[HSE06+D3(BJ)] C16H4F6P2Te2 (P-1, No. 2): formation energy from the elements = -0.20 eV atom⁻¹
[rVV10] C13H6F4O4S (P212121, No. 19): formation energy from the elements = -0.53 eV atom⁻¹
[DFT (LDA)] Cu3GeS4 (Pmn21, No. 31) (remark: doubtful: it includes the strain energy of another functional's geometry): formation energy from the elements = -0.40 eV atom⁻¹
[AM05] Cu2AlGaSSe3 (P1, No. 1) (remark: doubtful: it includes the strain energy of another functional's geometry): formation energy from the elements = -0.51 eV atom⁻¹
[r2SCAN+rVV10] Au3Sn (I4/mmm, No. 139): formation energy from the elements = -0.02 eV atom⁻¹
[hybrid DFT (HSE06)] Ca3In2O6 (I4/mmm, No. 139): formation energy from the elements = -2.21 eV atom⁻¹
[r2SCAN+rVV10] Hf6CrSn2 (P-62m, No. 189): formation energy from the elements = -0.24 eV atom⁻¹
[r2SCAN+rVV10] In4Ga3AlSb8 (P-4m2) (remark: doubtful: it includes the strain energy of another functional's geometry): formation energy from the elements = -0.19 eV atom⁻¹
[DFT (r2SCAN)] Mn5Fe (Cmmm) (remark: doubtful: the run may have ended in a false, metastable or unconverged electronic or spin state): formation energy from the elements = 0.19 eV atom⁻¹
[DFT (r2SCAN)] Au3Ag4 (Immm, No. 71): formation energy from the elements = -0.07 eV atom⁻¹
[DFT (r2SCAN)] InGaN2 (P-3m1, No. 164): formation energy from the elements = -0.09 eV atom⁻¹
[DFT-PBEsol] RhCo2Ru2Al5 (P4/mmm): formation energy from the elements = -0.71 eV atom⁻¹
[hybrid DFT (HSE06)] VRu3 (Pm-3m, No. 221): formation energy from the elements = -0.11 eV atom⁻¹
[vdW-DF-C09] Sr2ScTaO6 (P4/mmm, No. 123) (remark: doubtful: it includes the strain energy of another functional's geometry): formation energy from the elements = -3.50 eV atom⁻¹
[DFT-PBEsol] Cu2CrSiSe4 (I-42m, No. 121): formation energy from the elements = -0.22 eV atom⁻¹
[hybrid DFT (HSE06)] FeMn3Pd3 (P1) (remark: doubtful: it includes the strain energy of another functional's geometry): formation energy from the elements = -0.16 eV atom⁻¹
[RPA@r2SCAN] 1T-nickel ditelluride: formation energy from the elements = -0.24 eV atom⁻¹; vs measured: formation enthalpy = -21 kcal/mol (298 K)
[DFT (r2SCAN)] VMnFeMg (F-43m, No. 216) (remark: doubtful): formation energy from the elements = 0.05 eV atom⁻¹
[DFT-PBEsol] Nb2PbC (P63/mmc, No. 194): formation energy from the elements = -0.37 eV atom⁻¹
[hybrid DFT (HSE06)] ScRe5 (C2/m, No. 12): formation energy from the elements = 0.02 eV atom⁻¹
[MACE-MPA-0 (machine-learned potential)] Rh7Co (I4/mmm, No. 139): formation energy from the elements = 0.03 eV atom⁻¹
[DFT-PBEsol] Mg4Zn3O7 (R-3m), R-3m order with 43% unlike pairs: formation energy from the elements = -2.21 eV atom⁻¹
[DFT (LDA)] Sn5Se4Te (I4/mmm, No. 139) (remark: doubtful: it includes the strain energy of another functional's geometry): formation energy from the elements = -0.42 eV atom⁻¹
[PET-OMAD-S (machine-learned potential)] W2Nb3C5 (R-3m, No. 166): formation energy from the elements = -0.30 eV atom⁻¹